Computed values

At the vdW-DF-C09 level, SrInN (space group #129) shows a density of states within about 0.4 eV of the Fermi level of 0.166 states/eV per atom.